Relaxed structures from a DFT study of atomic N adsorbed on Ir(111) precovered with 2.9 CH2CHCH2 per nm²

They can include metastable forms and reference structures, such as a clean host or a free molecule. Learned potentials proposed many of the starting structures, and made any amorphous part.

A slab (C9H15Ir96N), relaxed in rev-vdW-DF2 with the first 64 atoms held:
121
Lattice="10.9144 0 0 -5.4572 9.4522 0 0 0 27.5" pbc="T T F"
Ir 1.364 0.788 6
Ir 4.093 0.788 6
Ir 6.822 0.788 6
Ir 9.55 0.788 6
Ir 0 3.151 6
Ir 2.729 3.151 6
Ir 5.457 3.151 6
Ir 8.186 3.151 6
Ir -1.364 5.514 6
Ir 1.364 5.514 6
Ir 4.093 5.514 6
Ir 6.822 5.514 6
Ir -2.729 7.877 6
Ir 0 7.877 6
Ir 2.729 7.877 6
Ir 5.457 7.877 6
Ir 0 0 8.228
Ir 2.729 0 8.228
Ir 5.457 0 8.228
Ir 8.186 0 8.228
Ir -1.364 2.363 8.228
Ir 1.364 2.363 8.228
Ir 4.093 2.363 8.228
Ir 6.822 2.363 8.228
Ir -2.729 4.726 8.228
Ir 0 4.726 8.228
Ir 2.729 4.726 8.228
Ir 5.457 4.726 8.228
Ir -4.093 7.089 8.228
Ir -1.364 7.089 8.228
Ir 1.364 7.089 8.228
Ir 4.093 7.089 8.228
Ir 0 1.575 10.456
Ir 2.729 1.575 10.456
Ir 5.457 1.575 10.456
Ir 8.186 1.575 10.456
Ir -1.364 3.938 10.456
Ir 1.364 3.938 10.456
Ir 4.093 3.938 10.456
Ir 6.822 3.938 10.456
Ir -2.729 6.301 10.456
Ir 0 6.301 10.456
Ir 2.729 6.301 10.456
Ir 5.457 6.301 10.456
Ir -4.093 8.665 10.456
Ir -1.364 8.665 10.456
Ir 1.364 8.665 10.456
Ir 4.093 8.665 10.456
Ir 1.364 0.788 12.684
Ir 4.093 0.788 12.684
Ir 6.822 0.788 12.684
Ir 9.55 0.788 12.684
Ir 0 3.151 12.684
Ir 2.729 3.151 12.684
Ir 5.457 3.151 12.684
Ir 8.186 3.151 12.684
Ir -1.364 5.514 12.684
Ir 1.364 5.514 12.684
Ir 4.093 5.514 12.684
Ir 6.822 5.514 12.684
Ir -2.729 7.877 12.684
Ir 0 7.877 12.684
Ir 2.729 7.877 12.684
Ir 5.457 7.877 12.684
Ir -2.725 4.726 14.842
Ir 0.009 0.011 14.894
Ir 8.182 0.006 14.899
Ir -1.362 2.36 14.928
Ir 1.36 2.358 14.901
Ir 4.102 2.371 14.905
Ir 6.852 2.356 14.925
Ir -0.001 4.747 14.924
Ir 2.74 4.715 14.892
Ir 5.466 4.728 14.926
Ir -1.356 7.08 14.931
Ir 1.368 7.075 14.901
Ir 4.106 7.091 14.897
Ir 6.806 7.069 14.921
Ir -2.718 9.441 14.901
Ir -0.008 9.447 14.89
Ir 2.728 6.303 17.04
Ir 4.104 8.647 17.034
Ir 1.382 8.67 17.035
Ir 2.742 1.571 17.065
Ir 5.458 1.569 17.056
Ir -1.303 3.927 17.107
Ir 1.38 3.92 17.058
Ir 6.81 3.898 17.108
Ir -2.74 6.336 17.104
Ir -4.078 8.668 17.057
Ir 0.035 1.583 17.178
Ir 4.106 3.905 17.169
Ir -1.384 8.67 17.173
Ir 8.186 1.51 17.313
Ir 0.069 6.309 17.304
Ir 5.42 6.333 17.291
N -2.709 4.718 18.217
C 9.199 0.971 19.293
C -0.347 1.517 19.275
C 4.25 4.258 19.27
C 4.447 5.717 19.288
C 0.027 7.471 19.288
C -1.138 8.369 19.272
C 8.01 1.743 19.445
C -0.028 6.054 19.439
C 5.706 6.37 19.428
H 1.004 7.956 19.441
H 3.542 6.323 19.45
H 3.661 9.337 19.454
H 0.394 0.849 19.735
H -0.277 2.534 19.684
H 8.108 2.795 19.731
H 5.103 3.697 19.674
H 3.304 3.941 19.727
H -0.981 5.602 19.73
H 6.572 5.765 19.713
H -2.05 7.911 19.677
H -0.941 9.347 19.729
H 7.111 1.249 19.823
H 0.857 5.535 19.816
H 5.722 7.397 19.802

A slab (C9H15Ir96N), relaxed in rev-vdW-DF2 with the first 64 atoms held:
121
Lattice="10.9144 0 0 -5.4572 9.4522 0 0 0 27.5" pbc="T T F"
Ir 1.364 0.788 6
Ir 4.093 0.788 6
Ir 6.822 0.788 6
Ir 9.55 0.788 6
Ir 0 3.151 6
Ir 2.729 3.151 6
Ir 5.457 3.151 6
Ir 8.186 3.151 6
Ir -1.364 5.514 6
Ir 1.364 5.514 6
Ir 4.093 5.514 6
Ir 6.822 5.514 6
Ir -2.729 7.877 6
Ir 0 7.877 6
Ir 2.729 7.877 6
Ir 5.457 7.877 6
Ir 0 0 8.228
Ir 2.729 0 8.228
Ir 5.457 0 8.228
Ir 8.186 0 8.228
Ir -1.364 2.363 8.228
Ir 1.364 2.363 8.228
Ir 4.093 2.363 8.228
Ir 6.822 2.363 8.228
Ir -2.729 4.726 8.228
Ir 0 4.726 8.228
Ir 2.729 4.726 8.228
Ir 5.457 4.726 8.228
Ir -4.093 7.089 8.228
Ir -1.364 7.089 8.228
Ir 1.364 7.089 8.228
Ir 4.093 7.089 8.228
Ir 0 1.575 10.456
Ir 2.729 1.575 10.456
Ir 5.457 1.575 10.456
Ir 8.186 1.575 10.456
Ir -1.364 3.938 10.456
Ir 1.364 3.938 10.456
Ir 4.093 3.938 10.456
Ir 6.822 3.938 10.456
Ir -2.729 6.301 10.456
Ir 0 6.301 10.456
Ir 2.729 6.301 10.456
Ir 5.457 6.301 10.456
Ir -4.093 8.665 10.456
Ir -1.364 8.665 10.456
Ir 1.364 8.665 10.456
Ir 4.093 8.665 10.456
Ir 1.364 0.788 12.684
Ir 4.093 0.788 12.684
Ir 6.822 0.788 12.684
Ir 9.55 0.788 12.684
Ir 0 3.151 12.684
Ir 2.729 3.151 12.684
Ir 5.457 3.151 12.684
Ir 8.186 3.151 12.684
Ir -1.364 5.514 12.684
Ir 1.364 5.514 12.684
Ir 4.093 5.514 12.684
Ir 6.822 5.514 12.684
Ir -2.729 7.877 12.684
Ir 0 7.877 12.684
Ir 2.729 7.877 12.684
Ir 5.457 7.877 12.684
Ir -2.727 4.728 14.841
Ir 0.009 0.013 14.903
Ir 8.192 0.005 14.891
Ir -1.361 2.362 14.927
Ir 1.35 2.353 14.916
Ir 4.101 2.368 14.904
Ir 6.847 2.364 14.91
Ir 0.002 4.735 14.907
Ir 2.746 4.716 14.895
Ir 5.466 4.728 14.928
Ir -1.354 7.086 14.935
Ir 1.369 7.081 14.895
Ir 4.106 7.083 14.889
Ir 6.809 7.072 14.92
Ir -2.711 9.438 14.911
Ir -0.012 9.449 14.894
Ir 2.719 6.314 17.047
Ir 1.39 8.681 17.034
Ir 4.096 8.65 17.036
Ir 2.75 1.588 17.059
Ir 5.473 1.58 17.056
Ir -1.305 3.943 17.1
Ir 1.374 3.939 17.06
Ir 6.805 3.893 17.117
Ir -2.743 6.333 17.099
Ir -4.081 8.661 17.052
Ir 8.198 1.515 17.184
Ir 4.105 3.908 17.17
Ir 0.056 6.307 17.178
Ir 0.037 1.571 17.314
Ir 5.417 6.332 17.295
Ir -1.363 8.677 17.284
N -2.713 4.718 18.219
C 8.633 1.54 19.276
C -0.868 1.973 19.333
C 4.219 4.262 19.271
C 4.436 5.717 19.292
C -0.145 6.653 19.267
C -0.418 8.102 19.295
C 0.249 1.095 19.424
C 5.708 6.344 19.431
C -1.706 8.694 19.426
H 3.545 6.34 19.461
H 0.45 8.753 19.471
H 0.067 0.037 19.632
H -0.696 3.024 19.584
H -0.976 6.041 19.645
H 8.475 0.528 19.677
H 7.949 2.264 19.74
H 5.057 3.687 19.686
H 3.26 3.963 19.715
H 6.563 5.721 19.71
H -2.547 8.049 19.701
H 3.684 0.268 19.796
H 1.191 1.482 19.82
H 0.803 6.389 19.756
H 5.741 7.363 19.824

A slab (C9H15Ir96N), relaxed in rev-vdW-DF2 with the first 64 atoms held:
121
Lattice="10.9144 0 0 -5.4572 9.4522 0 0 0 27.5" pbc="T T F"
Ir 1.364 0.788 6
Ir 4.093 0.788 6
Ir 6.822 0.788 6
Ir 9.55 0.788 6
Ir 0 3.151 6
Ir 2.729 3.151 6
Ir 5.457 3.151 6
Ir 8.186 3.151 6
Ir -1.364 5.514 6
Ir 1.364 5.514 6
Ir 4.093 5.514 6
Ir 6.822 5.514 6
Ir -2.729 7.877 6
Ir 0 7.877 6
Ir 2.729 7.877 6
Ir 5.457 7.877 6
Ir 0 0 8.228
Ir 2.729 0 8.228
Ir 5.457 0 8.228
Ir 8.186 0 8.228
Ir -1.364 2.363 8.228
Ir 1.364 2.363 8.228
Ir 4.093 2.363 8.228
Ir 6.822 2.363 8.228
Ir -2.729 4.726 8.228
Ir 0 4.726 8.228
Ir 2.729 4.726 8.228
Ir 5.457 4.726 8.228
Ir -4.093 7.089 8.228
Ir -1.364 7.089 8.228
Ir 1.364 7.089 8.228
Ir 4.093 7.089 8.228
Ir 0 1.575 10.456
Ir 2.729 1.575 10.456
Ir 5.457 1.575 10.456
Ir 8.186 1.575 10.456
Ir -1.364 3.938 10.456
Ir 1.364 3.938 10.456
Ir 4.093 3.938 10.456
Ir 6.822 3.938 10.456
Ir -2.729 6.301 10.456
Ir 0 6.301 10.456
Ir 2.729 6.301 10.456
Ir 5.457 6.301 10.456
Ir -4.093 8.665 10.456
Ir -1.364 8.665 10.456
Ir 1.364 8.665 10.456
Ir 4.093 8.665 10.456
Ir 1.364 0.788 12.684
Ir 4.093 0.788 12.684
Ir 6.822 0.788 12.684
Ir 9.55 0.788 12.684
Ir 0 3.151 12.684
Ir 2.729 3.151 12.684
Ir 5.457 3.151 12.684
Ir 8.186 3.151 12.684
Ir -1.364 5.514 12.684
Ir 1.364 5.514 12.684
Ir 4.093 5.514 12.684
Ir 6.822 5.514 12.684
Ir -2.729 7.877 12.684
Ir 0 7.877 12.684
Ir 2.729 7.877 12.684
Ir 5.457 7.877 12.684
Ir 1.364 7.087 14.848
Ir 2.747 0.002 14.914
Ir 8.193 0.006 14.932
Ir 1.378 2.353 14.892
Ir 4.094 2.362 14.923
Ir 6.829 2.354 14.907
Ir 9.545 2.368 14.906
Ir -2.717 4.719 14.887
Ir 0.01 4.723 14.918
Ir 2.742 4.728 14.903
Ir 5.455 4.722 14.903
Ir -1.352 7.105 14.919
Ir 4.095 7.071 14.914
Ir 6.814 7.067 14.915
Ir -0.002 9.438 14.905
Ir 5.458 9.445 14.864
Ir 0.035 1.545 17.038
Ir 5.499 1.571 17.043
Ir 6.843 3.931 17.037
Ir -4.11 8.648 17.044
Ir 1.376 3.886 17.054
Ir -2.719 6.284 17.051
Ir -0.038 6.254 17.141
Ir 2.754 6.273 17.119
Ir 1.38 8.695 17.127
Ir 4.152 8.68 17.051
Ir 2.7 1.577 17.181
Ir -1.357 3.948 17.16
Ir 4.094 3.944 17.165
Ir 8.2 1.556 17.311
Ir 5.472 6.308 17.321
Ir -1.393 8.667 17.267
N 1.373 7.077 18.236
C 3.997 0.318 19.296
C 2.81 1.184 19.271
C 9.136 2.15 19.299
C -1.48 3.593 19.262
C 4.377 4.265 19.263
C 5.443 5.289 19.31
C 7.834 1.591 19.444
C 5.214 6.691 19.437
C -1.479 8.353 19.411
H 4.96 0.819 19.466
H 9.991 1.486 19.485
H 6.453 4.925 19.538
H 1.895 0.67 19.601
H 7.013 2.263 19.712
H 4.695 3.319 19.721
H -0.507 3.845 19.703
H -2.277 4.218 19.687
H 3.424 4.609 19.69
H 4.204 7.039 19.673
H -2.416 7.869 19.7
H 7.738 0.574 19.834
H 2.936 2.137 19.797
H 6.016 7.323 19.826
H -0.575 7.843 19.752

A slab (C9H15Ir96), relaxed in rev-vdW-DF2 with the first 64 atoms held:
120
Lattice="10.9144 0 0 -5.4572 9.4522 0 0 0 27.5" pbc="T T F"
Ir 1.364 0.788 6
Ir 4.093 0.788 6
Ir 6.822 0.788 6
Ir 9.55 0.788 6
Ir 0 3.151 6
Ir 2.729 3.151 6
Ir 5.457 3.151 6
Ir 8.186 3.151 6
Ir -1.364 5.514 6
Ir 1.364 5.514 6
Ir 4.093 5.514 6
Ir 6.822 5.514 6
Ir -2.729 7.877 6
Ir 0 7.877 6
Ir 2.729 7.877 6
Ir 5.457 7.877 6
Ir 0 0 8.228
Ir 2.729 0 8.228
Ir 5.457 0 8.228
Ir 8.186 0 8.228
Ir -1.364 2.363 8.228
Ir 1.364 2.363 8.228
Ir 4.093 2.363 8.228
Ir 6.822 2.363 8.228
Ir -2.729 4.726 8.228
Ir 0 4.726 8.228
Ir 2.729 4.726 8.228
Ir 5.457 4.726 8.228
Ir -4.093 7.089 8.228
Ir -1.364 7.089 8.228
Ir 1.364 7.089 8.228
Ir 4.093 7.089 8.228
Ir 0 1.575 10.456
Ir 2.729 1.575 10.456
Ir 5.457 1.575 10.456
Ir 8.186 1.575 10.456
Ir -1.364 3.938 10.456
Ir 1.364 3.938 10.456
Ir 4.093 3.938 10.456
Ir 6.822 3.938 10.456
Ir -2.729 6.301 10.456
Ir 0 6.301 10.456
Ir 2.729 6.301 10.456
Ir 5.457 6.301 10.456
Ir -4.093 8.665 10.456
Ir -1.364 8.665 10.456
Ir 1.364 8.665 10.456
Ir 4.093 8.665 10.456
Ir 1.364 0.788 12.684
Ir 4.093 0.788 12.684
Ir 6.822 0.788 12.684
Ir 9.55 0.788 12.684
Ir 0 3.151 12.684
Ir 2.729 3.151 12.684
Ir 5.457 3.151 12.684
Ir 8.186 3.151 12.684
Ir -1.364 5.514 12.684
Ir 1.364 5.514 12.684
Ir 4.093 5.514 12.684
Ir 6.822 5.514 12.684
Ir -2.729 7.877 12.684
Ir 0 7.877 12.684
Ir 2.729 7.877 12.684
Ir 5.457 7.877 12.684
Ir 0.006 0.009 14.894
Ir 8.184 0.006 14.907
Ir 6.84 2.346 14.915
Ir -1.356 2.352 14.919
Ir 1.36 2.358 14.909
Ir 4.101 2.37 14.91
Ir -2.722 4.724 14.877
Ir 0.01 4.746 14.917
Ir 2.742 4.717 14.892
Ir 5.455 4.725 14.918
Ir -1.355 7.095 14.918
Ir 1.366 7.074 14.907
Ir 4.108 7.088 14.904
Ir 6.804 7.079 14.917
Ir -2.718 9.443 14.908
Ir -0.002 9.442 14.894
Ir -2.737 6.273 17.047
Ir 2.728 6.303 17.046
Ir 4.106 8.642 17.042
Ir 1.388 8.669 17.044
Ir 2.741 1.571 17.069
Ir 5.457 1.562 17.055
Ir 1.384 3.924 17.055
Ir 6.866 3.923 17.051
Ir -1.368 3.966 17.051
Ir -4.087 8.67 17.058
Ir 0.03 1.583 17.174
Ir 4.104 3.913 17.169
Ir -1.379 8.669 17.174
Ir 8.184 1.568 17.305
Ir 0.019 6.281 17.298
Ir 5.476 6.303 17.291
C 9.162 1.061 19.294
C -0.371 1.578 19.268
C 4.309 4.255 19.264
C 4.546 5.709 19.294
C -0.028 7.398 19.293
C -1.173 8.323 19.268
C 7.99 1.861 19.434
C -0.116 5.982 19.431
C 5.825 6.325 19.424
H 3.664 6.338 19.477
H 0.956 7.858 19.464
H 3.6 9.434 19.475
H 5.155 3.668 19.647
H 0.354 0.908 19.749
H -0.282 2.603 19.653
H 8.109 2.913 19.711
H 3.366 3.958 19.744
H -1.08 5.548 19.715
H 6.678 5.697 19.7
H -2.103 7.879 19.651
H -0.966 9.289 19.748
H 7.076 1.394 19.812
H 0.754 5.436 19.807
H 5.879 7.351 19.799
